Calculated properties

[rev-vdW-DF2 on r²SCAN+rVV10 geometries] one Cl2 molecule on free-standing graphene with a six-atom hole (one ring) whose 6 rim atoms each carry one H (remark: r2SCAN+rVV10 missed its lab check on the few such cases measured; Cl comes free of the sheet; one such state, which may not be the lowest): energy relative to the free gas (dissociated) = -0.62 eV
[RPBE-D3(0) on r²SCAN+rVV10 geometries] single H2 molecule on free-standing 1L h-BN with a triangular N-centred four-atom vacancy whose 6 edge atoms are replaced by O (remark: r2SCAN+rVV10 missed its lab check on the few such cases measured; partly strain, at r2SCAN+rVV10's lattice constant): energy relative to the free gas (at the transition state for passing through) = 0.309 eV, barrier to pass through the sheet from its physisorption well = 0.39 eV